TM run on Hf2TiSiO8 (space group I-4m2), at 9 GPa finished: cell volume per atom = 11 Å³/atom
HISS+SOC run on tetragonal Pt2Ta (space group I4/mmm) (remark: without LO-TO splitting) finished: highest optical phonon frequency at Γ = 188 1/cm